cubic rubidium silver ruthenium fluoride Rb2AgRuF6 (space group No. 225) by MS1 → density of states within about 0.2 eV of the Fermi energy 0.833 states/eV per atom, spin polarization P close to the Fermi level -100 %, largest local spin magnetic moment μ_spin 0.831 μB
tetragonal BBaNPd (space group No. 129), lattice parameters set to CaPdBN values by DFT-LDA → calculated band gap 0.00 eV
rhombohedral Cu3KLiNaP2 (space group No. 160) by vdW-DF-cx → hole effective mass (harmonic mean over directions) 0.191 m0
orthorhombic Ni-Cu-Al compound NiCuAl (space group No. 74), under 1.5 GPa pressure by HSE06 hybrid DFT → atomic volume 12.4 Å3/atom
rhombohedral arsenic(III) chloride (AsCl3) (space group No. 148), under 8 GPa pressure by DSH → calculated band gap 4.70 eV
rhombohedral AsBa2Br (space group No. 166) by rSCAN (remark: doubtful) → hole effective mass (harmonic mean over directions) 1.456 m0
monoclinic S3SeVZr (space group No. 6) by r2SCAN+rVV10 → enthalpy of formation -1.35 eV atom⁻¹
monoclinic La-Zn-Cu compound La2Zn2Cu (space group No. 12) by vdW-DF-cx+U → density of states within about 0.2 eV of the Fermi energy 0.799 states/eV per atom
FePO4 (space group I41/a), at 6 GPa by HSE12 → total magnetic moment per atom 0.83 μB/atom
spinel nickel germanate, under uniaxial strain of +1.5% in the [110] direction by MACE-MPA-0 (machine-learned potential) → atomic volume 10.4 Å3/atom
FeCo6Ge (space group P-6m2) by MS-PBEl → density of states within about 0.2 eV of the Fermi energy 0.774 states/eV per atom, spin polarization P close to the Fermi level -55.02 %, largest local spin magnetic moment μ_spin 2.723 μB
monoclinic C4H12Br4CuN2 (space group No. 15) by r2SCAN+D4 → largest local spin magnetic moment μ_spin 0.499 μB